| Formula | Symmetry | Case | Functional | Remark | Result |
|---|---|---|---|---|---|
| rhombohedral In7N3Sb4 | R3, no. 146 | at a pressure of 4 GPa | GGA-PBEsol | - | mean atomic volume 23.0 Å3/atom |
| rhombohedral RhCuAl4 | R-3m, no. 166 | - | PET-MAD-S 1.6 (machine-learned potential) | without LO-TO splitting | highest-frequency Γ mode without LO–TO splitting 292 cm-1 |
| Ba2SiS4 | P21/m | on the lattice of Sr2SiS4 | HSE | - | mean nearest-neighbor separation 2.374 Å; mean distance between the barium site and the 6 closest atoms 3.123 Å |
| Y2NiZnSi2 | Pmm2 | at 10 GPa | HSE | - | calculated VBM–CBM gap 0.00 eV |
| tetragonal Ga2GeSe | I-42d, no. 122 | at a pressure of 6 GPa | TASK | - | calculated lowest direct band-gap energy E_dir 1.953 eV |
| orthorhombic YScN2 | Pmmn, no. 59 | biaxially strained by +1.5% in the (001) plane | PBEsol on HSE06 bands + spin-orbit coupling | - | mean mobility of electrons over crystal directions at 300 K 367.5 cm² V⁻¹ s⁻¹; mean mobility of electrons parallel to the strained plane at T = 300 K 365.8 cm² V⁻¹ s⁻¹; electron mobility μe normal to the strain plane at 300 K 370.8 cm² V⁻¹ s⁻¹; directionally averaged hole mobility at 300 K 192.7 cm² V⁻¹ s⁻¹; mean in-plane hole mobility at 300 K (plane of strain) 144.3 cm² V⁻¹ s⁻¹; μh (300 K, perpendicular to the strained plane) 289.4 cm² V⁻¹ s⁻¹ |
| rhombohedral HfNb4 | R-3m, no. 166 | - | HSE12 | - | elastic stiffness constant C33 196.5 GPa; elastic stiffness constant C44 41.93 GPa; VRH Poisson's ratio 0.395; polycrystalline longitudinal sound velocity 4.607 km s⁻¹; shear sound speed (polycrystalline) 1.923 km s⁻¹; θD from elastic constants 243.9 K |
| Pb6HgSe7 | I4/mmm | - | r²SCAN | - | E_f -0.59 eV/atom |
| orthorhombic ordered Hf0.25Zr0.75O2 | C222, no. 21 | - | GGA-PBEsol | - | lowest ω_opt(Γ) (< 0 if imaginary) 114.3 cm-1; one-third of the trace of the high-frequency dielectric tensor 4.404; κl,avg (300 K) 10.06 W/(m K); mean phonon thermal conductivity κph at 300 K, excluding phonon-isotope scattering 10.12 W/(m K); directionally averaged long-wavelength refractive index 2.099 |
| trigonal CoPdNi4 | P3m1, no. 156 | uniaxial strain ε = +1.2% along [11-20] | r²SCAN | - | mean atomic volume 11.5 Å3/atom |
| monoclinic InAlGa2O6 | Cm, no. 8 | - | SevenNet-0 (machine-learned potential) | - | shear sound speed (polycrystalline) 3.238 km s⁻¹; θD from elastic constants 479.0 K |
| Li2MgGeTe4 | I-4 | +2% biaxial strain in the (001) plane, other dimensions held | DFT-LDA | - | E(ε) − E(0) 4.212 meV per atom; average in-plane normal stress (+ tensile, − compressive) 1.071 GPa |